Computed values

r²SCAN + Landauer transport gives the Mn-containing Σ = 17 (530)[001] symmetrical tilt boundary in BCC Mo (replacing Mo, 3.46 solute atoms per nm²) (remark: this method missed its lab check on pure metals' clean boundaries; what a magnetic solute adds depends strongly on the functional; the functionals differ on the solute's moment; may not be converged) a RA_↑ of 1.65 fΩ m² and a spin-down areal resistance of 1.53 fΩ m².
LDA + Landauer transport predicts that Mn at the Σ3(112)[1-10] symmetric tilt GB in fcc Cu (replacing Cu, 6.39 solute atoms per nm²) (remark: the same calculation in r2SCAN missed its lab check on pure metals' clean boundaries; what a magnetic solute adds depends strongly on the functional; may not be converged) has a RA_↑ of 0.367 fΩ m² and a spin-down areal resistance of 1.20 fΩ m².
LDA + Landauer transport predicts that Mn substituting for Si at the (101) twin boundary in C54 TiSi2 (1.24 solute atoms per nm², with a the shortest axis and c the longest) (remark: the same calculation in r2SCAN missed its lab check on pure metals' clean boundaries; what a magnetic solute adds depends strongly on the functional; may not be converged) has a RA_↑ of 2.15 fΩ m² and a spin-down areal resistance of 2.58 fΩ m².